{"formula": "LaDyAl2O6", "sg": "R32", "xc": "PBEsol", "E_form [eV atom⁻¹]": -3.39}
{"formula": "AlBAs2", "sg": "P-3m1, No. 164", "xc": "r2SCAN+rVV10", "remark": "doubtful: it includes the strain energy of another functional's geometry", "E_form [eV atom⁻¹]": 0.15}
{"formula": "In6N5P", "sg": "Cm, No. 8", "xc": "PET-OMat-S (machine-learned potential)", "E_form [eV atom⁻¹]": 0.06}
{"formula": "MgCo6Ga6", "sg": "P6/mmm, No. 191", "xc": "PBE", "remark": "doubtful: it includes the strain energy of another functional's geometry", "E_form [eV atom⁻¹]": -0.15}
{"formula": "InAl4BN6", "sg": "P3m1, No. 156", "xc": "optB88-vdW", "remark": "doubtful: it includes the strain energy of another functional's geometry", "E_form [eV atom⁻¹]": -1.14}
{"formula": "BaCaTi2O6", "sg": "Fm-3m, No. 225", "xc": "PBEsol", "E_form [eV atom⁻¹]": -3.16}
{"formula": "Fe2CoPtNi8", "sg": "Amm2, No. 38", "xc": "PBE", "remark": "doubtful: it includes the strain energy of another functional's geometry", "E_form [eV atom⁻¹]": -0.06}
{"formula": "In4AlP5", "sg": "R3m, No. 160", "xc": "PET-MAD-S 1.6+D3(BJ) (machine-learned potential)", "E_form [eV atom⁻¹]": -0.41}
{"formula": "rock salt lanthanum monotelluride", "sg": "Fm-3m, No. 225", "xc": "r2SCAN", "E_form [eV atom⁻¹]": -1.83, "measured": "formation enthalpy -279.2 kJ/mol (298 K, Knudsen effusion mass spectrometry)"}
{"formula": "BaSrZr2O6", "sg": "Fm-3m, No. 225", "xc": "PBEsol", "E_form [eV atom⁻¹]": -3.38}
{"formula": "tungsten triselenide (WSe3)", "sg": "P4/ncc, No. 130", "xc": "PBE", "E_form [eV atom⁻¹]": -0.10}
{"formula": "Ga5ScN6", "sg": "P3m1, No. 156", "xc": "r2SCAN", "remark": "doubtful: it includes the strain energy of another functional's geometry", "E_form [eV atom⁻¹]": -0.81}
{"formula": "Na3CrF7", "sg": "Cm, No. 8", "xc": "PBE+U", "E_form [eV atom⁻¹]": -2.86}
{"formula": "ZrSnSe4", "case": "nanosheet", "xc": "LDA", "E_form [eV atom⁻¹]": -0.73}
{"formula": "AuNiSn2", "sg": "P-3m1", "xc": "PBE", "E_form [eV atom⁻¹]": -0.23}
{"formula": "Ta6VC7", "sg": "Immm, No. 71", "xc": "r2SCAN", "E_form [eV atom⁻¹]": -0.71}
{"formula": "PdNiZn2", "sg": "P4/mmm, No. 123", "xc": "LDA", "remark": "doubtful: it includes the strain energy of another functional's geometry", "E_form [eV atom⁻¹]": -0.37}
{"formula": "TiTaSi2", "sg": "Pmm2, No. 25", "xc": "r2SCAN", "remark": "doubtful: it includes the strain energy of another functional's geometry", "E_form [eV atom⁻¹]": -0.38}
{"formula": "HfSi3C2Ge2", "sg": "P3m1, No. 156", "xc": "PBEsol", "E_form [eV atom⁻¹]": 0.06}
{"formula": "ScIn2Bi2As", "sg": "P-6m2, No. 187", "xc": "MACE-MPA-0 (machine-learned potential)", "remark": "doubtful: it includes the strain energy of another functional's geometry", "E_form [eV atom⁻¹]": -0.14}
{"formula": "HfPbCSn", "sg": "P3m1, No. 156", "xc": "r2SCAN", "E_form [eV atom⁻¹]": 0.65}
{"formula": "Ta6WGe7", "sg": "C2/m, No. 12", "xc": "LDA", "E_form [eV atom⁻¹]": 0.04}
{"formula": "Ni3Cu3Sn2", "sg": "Pm, No. 6", "xc": "r2SCAN", "remark": "doubtful: it includes the strain energy of another functional's geometry", "E_form [eV atom⁻¹]": -0.06}
{"formula": "SnO2", "sg": "P6222", "xc": "WC", "remark": "doubtful: it includes the strain energy of another functional's geometry", "E_form [eV atom⁻¹]": -1.28, "measured": "SnO2 (tetragonal, P42/mnm): formation enthalpy -577.63 kJ/mol (298 K)"}
{"formula": "Ni4MnC2P", "sg": "I4/mcm, No. 140", "xc": "PBE", "E_form [eV atom⁻¹]": 0.11}
{"formula": "ScGaN2", "sg": "P4/mmm, No. 123", "xc": "PBEsol", "E_form [eV atom⁻¹]": -1.28}
{"formula": "Tl2In2IClBr2", "sg": "P4mm", "xc": "PBEsol", "E_form [eV atom⁻¹]": -0.89}
{"formula": "Ba3RhTaO7", "sg": "I4mm, No. 107", "xc": "LDA", "remark": "doubtful: it includes the strain energy of another functional's geometry", "E_form [eV atom⁻¹]": -2.80}
{"formula": "BiSbSe2Cl2", "sg": "P21/m, No. 11", "xc": "PBE+D3(BJ)", "E_form [eV atom⁻¹]": -0.65}
{"formula": "ScAlN2", "sg": "Cm", "xc": "PBE", "remark": "doubtful: it includes the strain energy of another functional's geometry", "E_form [eV atom⁻¹]": -1.43}
{"formula": "BaPbTi2O6", "sg": "Pmm2, No. 25", "xc": "PBEsol", "E_form [eV atom⁻¹]": -2.80}
{"formula": "LaTiO2S", "sg": "P4/mmm", "xc": "PBEsol", "E_form [eV atom⁻¹]": -2.63}